DFT results

Q: What does r²SCAN+rVV10 give for Zn5Rh3 (Im-3m)?
A: The bulk modulus B0 is 183 GPa.

Task: estimate the HSE06 result for Cd2Cs3F7 (P21/m).
Answer: calculated energy band gap 6.21 eV

Q: What does r²SCANh give for NbRb2SCl5 (I4mm)?
A: The calculated minimum direct energy gap is 2.89 eV, the calculated density is 3.05 g/cm3 and the energy above the convex hull of competing phases is 0 meV per atom.

Q: What does r²SCAN+U give for MnTl3O4 (P63)?
A: The E_form is -1.14 eV/atom.

Task: estimate the a learned potential, which relaxed it where DFT didn't result for NbTiN3 (Pmm2).
Answer: volume after relaxation with a machine-learning potential only 9.83 Å³/atom, formation energy of the structure optimised solely with a machine-learnt potential -0.950 eV/atom and MLIP hull distance at the MLIP-optimized geometry 299 meV per atom

Q: What does HSE06 give for NaSbSe2 (Cc)?
A: The calculated energy band gap is 1.38 eV.
Measurements on NaSbSe2 (Fm-3m) find a band gap of 1.3 eV (298 K, approximate).

Task: estimate the r²SCAN result for Ru2KSb2 (I4/mmm).
Answer: calculated density 6.45 g/cm3, cohesive energy 3.92 eV/atom and DOS(EF) 0.581 per eV per atom

Q: What does r²SCAN+rVV10 give for NH4MoCl4 (C2)?
A: The maximum local magnetic moment is 1.67 Bohr magnetons and the magnetic polarization J is 0.00 T.

Q: What does r²SCAN+rVV10 give for Sc3CNF2 (P21/m)?
A: The Debye average elastic wave velocity (vm) is 3.44 km s⁻¹, the maximum sound velocity over all directions is 9.00 km s⁻¹, the minimum sound velocity over all directions is 2.14 km s⁻¹, the characteristic acoustic impedance of the polycrystalline material is 23.4 MRayl and the Cahill minimum thermal conductivity κ_min at 300 K is 1.17 W/(m·K).

Task: estimate the r²SCAN result for CeRuCuP2 (P4/nmm).
Answer: calculated density 7.27 g/cm3, cohesive energy 5.16 eV/atom and DOS(EF) 0.27 per eV per atom

Q: What does r²SCAN give for NpPt2Ge2 (Fmmm)?
A: The E_form is -0.78 eV/atom.

Task: estimate the r²SCAN result for K3ScV2O8 (P-3m1).
Answer: E_form -2.79 eV/atom

Task: estimate the r²SCAN+U result for MnPdF4 (I-4m2).
Answer: magnetization M 0.00 μB per atom

Q: What does r²SCAN+rVV10 give for NaCa3ZrSe5 (P-1) (remark: the magnetic order is undecided)?
A: The magnetization M is 0.00 μB per atom.

Task: estimate the r²SCAN+rVV10 result for CdIn2SnSe4 (I-42m).
Answer: atomic volume 27.3 Å³/atom

Task: estimate the r²SCAN result for ReTiPb2O6 (C2/m).
Answer: calculated density 9.91 g/cm3, cohesive energy 5.45 eV/atom and DOS(EF) 0.047 per eV per atom